First-principles data

With DFT-PBEsol, we obtain for As3 In4 P1 (P4̄3m) (remark: doubtful) a lowest q = 0 optical phonon frequency ν_opt (minus sign if imaginary) of 51.05 cm-1.
With PET-OMat-S (machine-learned potential), we obtain for Al1 Cu2 Se2 (I4/mmm) a lowest q = 0 optical phonon frequency ν_opt (minus sign if imaginary) of -93.00 cm-1.
With SevenNet-l3i5 (machine-learned potential), we obtain for Fe1 Ru2 V1 (Fm3̄m) a lowest q = 0 optical phonon frequency ν_opt (minus sign if imaginary) of 79.38 cm-1.
Calculations on ZrTiN2 (P4/mmm) (at 3 GPa) with DFT-PBE yield a lowest q = 0 optical phonon frequency ν_opt (minus sign if imaginary) of 219.7 cm-1.
Calculations on Al2 As1 In2 Sb3 (Imm2) with PET-OMat-S (machine-learned potential) yield a lowest q = 0 optical phonon frequency ν_opt (minus sign if imaginary) of -112.3 cm-1.
With rigid-ion Morse (force field), we obtain for ZrO2 (P42/nmc) (+2.4% biaxial strain in the (001) plane, other dimensions held) (remark: doubtful) a lowest q = 0 optical phonon frequency ν_opt (minus sign if imaginary) of 370.8 cm-1.
With DFT-PBEsol, we obtain for a free-standing 2D crystal of Hf1 Se4 Sn1 a lowest q = 0 optical phonon frequency ν_opt (minus sign if imaginary) of 30.16 cm-1.
With DFT-PBE, we obtain for Ga1 In2 Sb3 (P3m1) a lowest q = 0 optical phonon frequency ν_opt (minus sign if imaginary) of 29.34 cm-1.
Calculations on hcp Ni (P6₃/mmc) with CHGNet 0.3.0 (machine-learned potential) yield a lowest q = 0 optical phonon frequency ν_opt (minus sign if imaginary) of 157.0 cm-1.
Calculations on 1T-HfSe2 (P-3m1) (-3% biaxial strain in the (0001) plane) with rev-vdW-DF2 yield a lowest q = 0 optical phonon frequency ν_opt (minus sign if imaginary) of 95.23 cm-1.
With GFN1-xTB (tight binding), we obtain for Ir1 Ni3 Si4 (Pm) (remark: doubtful: it relaxed to a cell whose proportions differ from the given one's by over 8%) a lowest q = 0 optical phonon frequency ν_opt (minus sign if imaginary) of 79.39 cm-1.
With DFT-PBEsol, we obtain for rock-salt SrSe (Fm3̄m) (uniaxial strain ε = +1.2% along [001]) a lowest q = 0 optical phonon frequency ν_opt (minus sign if imaginary) of 124.1 cm-1, an orientationally averaged electronic relative permittivity εr,∞ of 5.380, a long-wavelength refractive index n∞ averaged over polarisation directions of 2.319 and a birefringence (ne − no) of -0.006. In experiments on unstrained SrSe (Fm-3m), the refractive index is 2.22 (at 589 nm). In experiments on unstrained SrSe (rock-salt, Fm-3m), the electronic permittivity is 4.9.
With PBE+D3(BJ), we obtain for Sb2 Se2 Te1 (R3̄m) (uniaxial strain ε = -1% along [11̄00]) a lowest q = 0 optical phonon frequency ν_opt (minus sign if imaginary) of 58.19 cm-1.
Calculations on a free-standing 2D crystal of Mo1 Te4 W1 (biaxial strain ε∥ = -1%) with DFT-PBEsol yield a lowest q = 0 optical phonon frequency ν_opt (minus sign if imaginary) of 75.97 cm-1.
Calculations on C2 Nb1 Ta1 (P6̄m2) (biaxially strained by +1.6% in the (0001) plane, cell otherwise fixed) with PET-OMat-S (machine-learned potential) yield a lowest q = 0 optical phonon frequency ν_opt (minus sign if imaginary) of 180.1 cm-1.
Calculations on hcp Zn (P6₃/mmc) with DFT-PBE yield a lowest q = 0 optical phonon frequency ν_opt (minus sign if imaginary) of 64.83 cm-1.
Calculations on As2 Bi1 Mg3 P1 (P6̄m2) (pressure: 1.5 GPa) with DFT-PBEsol yield a lowest q = 0 optical phonon frequency ν_opt (minus sign if imaginary) of -38.84 cm-1.
With DFT-PBEsol, we obtain for Ga1 In1 Te2 (I4/mcm) (+2.4% strain along the [001] axis, no transverse cell relaxation) a lowest q = 0 optical phonon frequency ν_opt (minus sign if imaginary) of -41.53 cm-1.
With MACE-MPA-0 (machine-learned potential), we obtain for In1 N4 Sc2 Y1 (P4mm) a lowest q = 0 optical phonon frequency ν_opt (minus sign if imaginary) of 109.6 cm-1.
With rVV10, we obtain for Mo3 O12 W1 (Pm) (ε_biax = -1.2% in the (001) plane) a lowest q = 0 optical phonon frequency ν_opt (minus sign if imaginary) of 44.01 cm-1.
Calculations on Ag4 In1 (P6̄m2) with SevenNet-l3i5 (machine-learned potential) yield a lowest q = 0 optical phonon frequency ν_opt (minus sign if imaginary) of 16.63 cm-1.
With DFT-PBE, we obtain for Au1 Cd1 (P6₃/mmc) a lowest q = 0 optical phonon frequency ν_opt (minus sign if imaginary) of 75.70 cm-1.
Calculations on Al2 As1 Sb1 (R3m) with rVV10 yield a lowest q = 0 optical phonon frequency ν_opt (minus sign if imaginary) of 58.31 cm-1.
With PBE+D3, we obtain for 1T-SnSe₂ (P3̄m1) (uniaxial strain ε = +1% along [112̄0]) a lowest q = 0 optical phonon frequency ν_opt (minus sign if imaginary) of 119.7 cm-1.
Calculations on MgHg2O3 (Cmc21) with AM05 yield a lowest q = 0 optical phonon frequency ν_opt (minus sign if imaginary) of 31.65 cm-1.
With PET-OMAD-S (machine-learned potential), we obtain for Au1 Hg1 (P6₃/mmc) a lowest q = 0 optical phonon frequency ν_opt (minus sign if imaginary) of 70.59 cm-1.
Calculations on Co1 Mo1 Ni1 Si6 (I4mm) with MACE-MPA-0 (machine-learned potential) yield a lowest q = 0 optical phonon frequency ν_opt (minus sign if imaginary) of 107.2 cm-1.
Calculations on Co1 Cu2 Pt2 (R3m) with EAM (force field) yield a lowest q = 0 optical phonon frequency ν_opt (minus sign if imaginary) of 41.83 cm-1.
Calculations on CdSiMoO6 (P312) (+1.2% uniaxial strain along [1-100]) with DFT-PBEsol yield a lowest q = 0 optical phonon frequency ν_opt (minus sign if imaginary) of -40.81 cm-1, an orientationally averaged electronic relative permittivity εr,∞ of 5.459 and a long-wavelength refractive index n∞ averaged over polarisation directions of 2.337.
With DFT-PBEsol, we obtain for a sheet of WTe2 (-0.5% biaxial strain in its plane) a lowest q = 0 optical phonon frequency ν_opt (minus sign if imaginary) of 122.3 cm-1.
Calculations on In2GaP2Sb (Imm2) with DFT (r2SCAN) yield a lowest q = 0 optical phonon frequency ν_opt (minus sign if imaginary) of 68.55 cm-1.
With DFT (LDA), we obtain for 1T-TaS2 (P-3m1) (+0.5% uniaxial strain along [1-100]) a lowest q = 0 optical phonon frequency ν_opt (minus sign if imaginary) of 228.6 cm-1.